With r2SCAN meta-GGA, we obtain for rhenium replacing tungsten in tetragonal Al5WNbTi (space group P4/mmm) (substituted fraction x = 1/4) a lattice constant a of 3.910 Å, a lattice constant c of 8.243 Å, a mean distance from the doped site to its 12 nearest neighbours of 2.790 Å and a change in volume per atom of -0.262 %.